- Mo2S3Te (P-6m2), As substituting for Te, 1 in 6: PBE+D3(BJ) calculated E_LUMO − E_HOMO 0.000 eV
- InGa3N4 (No. 156), point defect V_{Ga} (q = 0) (site 3 of 3), 32-atom host supercell: HSE calculated E_LUMO − E_HOMO 0.975 eV, net μ_spin per cell 2.998 μ_B, largest single-site spin moment (m_max) 0.581 μ_B
- InGaPAs (P3m1), Si substituting for As (next to 1 Ga and 3 In), 1 in 8: DFT-LDA (remark: doubtful: the moment doesn't fit the electron count, so bands are partly filled on this k-mesh) calculated E_LUMO − E_HOMO 0.000 eV
- Tl3Al3P3SbAs2 (No. 157): GGA-PBEsol calculated E_LUMO − E_HOMO 0.059 eV
- Sb4SSe5, point defect V_{Se} (q = 0) (site 2 of 3) in a sheet, 20-atom host supercell: GGA-PBE calculated E_LUMO − E_HOMO 0.292 eV
- Sn3SeTe2 (P-3m1): AM05 calculated E_LUMO − E_HOMO 0.000 eV
- Ga3As2Sb (No. 156), point defect Ge_{As} (site 1 of 2), 1 in every 8 substituted: GGA-PBEsol calculated E_LUMO − E_HOMO 0.000 eV
- In4GaAlN6 (No. 156), point defect V_{In} (q = 0) (site 3 of 4), 36-atom host supercell: GGA-PBEsol (remark: doubtful: the moment doesn't fit the electron count, so bands are partly filled on this k-mesh) calculated E_LUMO − E_HOMO 0.000 eV